Computed values

Crystal & Space group & System & Theory & Remark & Result \\
\hline
tetragonal Nb4Mo & I4/m & (110) facet, t_film = 5.1 Å & DFT-PBEsol & - & average DOS within approximately ±0.2 eV of the Fermi level 1.256 states/eV per atom \\
CoSe & - & Te substituting for Se in a sheet, 1 in 18 & hybrid DFT (HSE06) & doubtful: the cells may differ in a second way, such as a distortion that only some of them made, so their differences needn't come from the stated change & substitution energy E_sub 0.2 eV \\
monoclinic Ba4PdAu & C2/c & (001) facet, t_film = 12.7 Å & hybrid DFT (HSE06) & - & electron work function 2.3 eV \\
BaCaIr2N2 & P-4m2 & Na substituting for Ca, 1 in 4 & DFT (r2SCAN) & doubtful & substitution energy E_sub 2.5 eV \\